## amorphous GeSe2 network, one N2 molecule, at one cell's bottleneck, in a ring of 10 Ge and 10 Se atoms, centred 2.47 Å from the nearest atom of the undisturbed glass, closest contact N to Se 2.96 Å
r2SCAN+rVV10 results
remark: not checked against measurements; a learned potential made the glass; the top is approximate, as no saddle converged
activation energy of permeability (peak of the lowest-barrier path across the glass, gas-phase reference): 0.45 eV
activation energy for diffusion, from the most stable site to the top of the easiest path through the glass: 0.65 eV
zero-point energy (ZPE) correction to the energy barrier for permeation: 0.03 eV